Simulation summary

free-standing (112) slab of tetragonal (P42/nmc) ZrO2 with 8 cation layers, indexing cell: 3.6 × 3.6 × 5.2 Å, surface substitution: O → 2 F, count on each face: 2 per 37 Å² cell / LDA on r2SCAN+rVV10 geometries (remark: not checked against measurements; the bare film is only metastable; it may have no barrier to the lower form; only metastable) / formation energy of the F-substituted slab from the clean slab and HF with loss of H2O, per O replaced by 2 F (negative if favourable): -2.667 eV
slab model of the antipolar orthorhombic Pbca HfO2 (100) surface (free-standing, 6 cation layers), atomic oxygen chemisorbed as peroxide, 1 per side in each 26 Å² surface cell, axes of the 10.0 × 5.2 × 5.0 Å cell / r2SCAN on r2SCAN+rVV10 geometries (remark: not checked against measurements; the bare film is only metastable) / ΔE per O added as peroxide (from bare film + O2, ΔE < 0 favourable): 0.092 eV
free-standing (101) slab of polar orthorhombic (Pca21) Hf0.5Zr0.5O2 with 12 cation layers, polar axis along c, alternating Hf and Zr planes, 1 OH⁻ adsorbed on the positive surface and 1 H⁺ on the negative surface per 37 Å² cell / LDA on r2SCAN+rVV10 geometries (remark: not checked against measurements; the bare film is only metastable) / reaction energy relative to the bare film per pair of charges added to the surfaces, with uptake of H2O (negative if favorable): -3.769 eV